Computed values

## Cl_O defect in melt-quenched amorphous InGaZnO₄ (quench rate: 270 K/ps), site: O, original bond lengths: O–Zn 1.87 and 1.98 Å, O–In 2.08 and 2.22 Å
HSE06 (relaxed in HSE06) results
remark: a learned potential made the glass; not checked against measurements; one site in one model; one of its charges may have a lower form; includes a lasting rearrangement of the glass
transition level below conduction band (+1/-1): -0.64 eV

## an O vacancy in amorphous In-Ga-Zn oxide (In:Ga:Zn = 1:3:2), 168-atom sample no. 1
HISS results
remark: a learned potential made the glass; not checked against measurements; corrected for the glass's own relaxation
transition level below conduction band (+2/0, between each charge's most stable site): 0.11 eV